Calculated properties

tetragonal K₂MgGeSe₄ [I4̄2m] was studied in AFQMC on cohesion (with the RPA's size correction), where its atomisation energy per atom calculated with AFQMC equals 3.368 eV per atom and its ratio of the correlation contribution to the total cohesive energy equals 39 %.